| crystal | symmetry | system | method | remark | result | expt. |
|---|---|---|---|---|---|---|
| Al2FeCa2O6 | P1 | - | r²SCAN | - | largest spin moment on one atom 3.430 μB | - |
| Ta2Zn2Co2O9 | P-3c1 | - | PBE+U | - | largest spin moment on one atom 2.710 μB | - |
| NbFePb2O6 | Fm-3m | spins alternating (111) planes | PBEsol | doubtful | largest spin moment on one atom 3.946 μB; energy relative to the ferromagnetic start -3.47 meV per Fe atom | PbFe0.5Nb0.5O3 (alloy, rhombohedral perovskite, R3): ordered moment 2.55 μB (polycrystal, for Fe, 4.2 K, neutron diffraction) |
| Sn2Pd2Eu | P4/nmm | - | PBE+U | - | largest spin moment on one atom 6.730 μB | - |
| GdNaO2 | I41/amd | +2% biaxial strain in the (001) plane | PBE | - | largest spin moment on one atom 6.796 μB; energy relative to the unstrained cell 6.848 meV/atom; mean in-plane stress, positive in tension 3.680 GPa | - |
| CrMgRbF7 | Cmcm | - | r²SCAN | - | largest spin moment on one atom 2.070 μB | - |
| TaTi2HfO8 | Pm | - | HSE06 | - | largest spin moment on one atom 0.457 μB | - |
| FeTiO3 | R3c | on the lattice of MnTiO3 | PBEsol | doubtful | largest spin moment on one atom 3.411 μB | unstrained FeTiO3 (R-3): ordered moment 4 μB (for Fe, approximate, neutron diffraction) |
| Ag2CoSb | Fm-3m | on the lattice of Ag2CoAl | r2SCAN+rVV10 | doubtful | largest spin moment on one atom 1.616 μB | - |
| LiSbCrO4 | P4322 | - | r²SCAN | - | largest spin moment on one atom 3.660 μB | - |
| GdOBr | P4/nmm | - | HSE06 | - | largest spin moment on one atom 6.848 μB | - |
| ZnFeAsCl | Cm | +1.2% biaxial strain in the (001) plane | PBE+D3(BJ) | - | largest spin moment on one atom 3.168 μB; energy relative to the unstrained cell 1.309 meV/atom; mean in-plane stress, positive in tension 0.796 GPa | - |